Computed values

formula; space group; system; theory; remark; electron effective mass m* [m₀]
C10H6B2F4N4; C2/m; at 4 GPa; r²SCAN+rVV10; -; 3.56
Mg3HgS4; P-43m; -; SCAN; -; 0.23
C26H26Br2N2Se3; P-1; -; rVV10; -; 1.65
Mg3Zn3S4Se2; P3m1; -1% uniaxial strain along [1-100]; HSE06 hybrid DFT; -; 0.21
C28H26Pb2; P-1; -; TASK; -; 2.57
S; Pnnm; under an applied pressure of 3 GPa; rev-vdW-DF2; -; 0.45
ScInAlN3; P3m1; -2.4% [0001] uniaxial strain; DFT (PBEsol); -; 0.26
Na4K2I5Cl; C2/m; shear strain of +1.2% between the [010] and [001] directions; WC; -; 0.32
C3H3BrO2; Cmc2_1; -; r²SCAN+D3(BJ); -; 3.53
SnC; P63mc; -1.6% uniaxial strain along [11-20]; optB88-vdW; -; 0.11
Sc4TeSe5; C2; -; HSE06 hybrid DFT; doubtful; 1.08
SrLu2HfO6; R-3; -2% (0001) biaxial strain; HSE06 hybrid DFT; -; 0.44